{"compound": "α-Al2O3 (0001) (hydroxylated, bridging OH: 15.3 nm⁻²)", "system": "surface Al atom (bonded to 5 O; 1.4 Å below the adsorbate-free surface's top heavy atom) beside intact adsorbed BCl3, coverage 0.73 per nm²", "method": "PBEsol ΔSCF on r²SCAN+rVV10 geometries", "remark": "its lab check passed, but had no case like this; a bond of the surface opens", "binding energy offset of the aluminum 2p3/2 photoemission peak from the substrate's own peak [eV]": 0.48}